First-principles data

LAK on r2SCAN geometries gives a Ga atom (neighbours O at 1.81, 1.83, 1.86 and 1.90 Å; nearest metal Zn at 2.93 Å; 3.64 Å from the defect) at interstitial H (charge +1; as a hydroxyl; nearest metals In at 2.6 Å, In at 2.7 Å, Ga at 3.0 Å, Ga at 3.0 Å and Zn at 3.4 Å) in amorphous InGaZnO4 (remark: such values missed their lab check; a learned potential made the glass; the sign means little, as η is near 1) a quadrupole interaction constant C_Q of the ⁷¹Ga nucleus of 13.9 MHz and a η (EFG) of 0.94.